DFT results

Within rev-vdW-DF2, the band of the Si-C stretch of CH3 bonded to Si (mixed with the skeletal bend at Si bonded to C, two N and O; one mode per cell) at the reacting site after the step O-H* + SiMe2(NMe2)2 → O-SiMe(NMe2)2* + CH4 on amorphous SiO2 with 4.1 OH per nm² (1.5 nm² cell) (remark: one small patch, and a learned potential made the glass; the product may have lower forms) is found to have a mean length of the bonds involved in the stretch of 1.861 Å.
Within PBEsol, the band of the Ru-C stretch of CH bonded to two C and Ru (the higher in wavenumber of 2 such; one mode per cell) at the reacting site after the step Si-H* + RuCp2 → Si-Ru(C5H5)* + CpH on H–Si(100)(2×1) with one Si–H bond per dimer atom (A_cell = 1.2 nm²) (remark: the product may have lower forms) is found to have a mean length of the bonds involved in the stretch of 2.143 Å.